First-principles data

formula & system & theory & remark & quadrupole coupling C_Q of ⁷¹Ga [MHz] \\
\hline
amorphous In-Ga-Zn oxide (In:Ga:Zn = 1:3:2) & Ga atom (bonded to 4 O; 3.30 Å from the defect) at an O vacancy with one H 3.8 Å away (charge -1; as H on metal; the missing O was bonded to 3 Ga; the metals nearest to the vacant site are Ga at 1.4 Å, In at 2.1 Å, Zn at 2.4 Å, Ga at 3.3 Å and Ga at 3.4 Å) & HSE06 on r2SCAN geometries & such values missed their lab check; a learned potential made the glass; metals trap two of the electrons, and in HSE06 such forms are almost never as stable as charge +1 & -14.2 \\